Simulation summary

Zr₂W₂C₃ [R3̄m], (112̄0) surface plane, 6.3 Å film by r2SCAN → mean distance to the nearest neighbour 2.102 Å, distance between the film's outermost nuclei 4.831 Å, shortest distance between two atoms 1.940 Å
K₂TlBr₃ [Immm], (001) surface plane, 13.9 Å film by HSE06 → mean distance to the nearest neighbour 3.260 Å, distance between the film's outermost nuclei 11.90 Å, shortest distance between two atoms 3.200 Å
WRh3Al2 [P4/mmm], (110) surface, 12.1 Å film by r2SCAN → mean distance to the nearest neighbour 2.542 Å, distance between the film's outermost nuclei 10.49 Å, shortest distance between two atoms 2.458 Å
Pt₂Cu₅Ge [Pbam], (100) surface plane, 10.5 Å film by r2SCAN → mean distance to the nearest neighbour 2.485 Å, distance between the film's outermost nuclei 9.841 Å, shortest distance between two atoms 2.413 Å